Calculated properties

When Mn3CoNi4 (space group C2/m) is calculated with r2SCAN meta-GGA, the energy gain ΔE of the spin-spiral (SS) state vs. the lowest collinear state is 0.0 meV per magnetic atom, the magnitude of the spin-spiral wave vector q is 0 ° per nm, the canting angle from collinear alignment of the spin spiral's closest spins that rotate relative to each other is 0.00 ° and the portion of the energy cost of twisting the magnetic order offset by frustrated couplings is 5 %.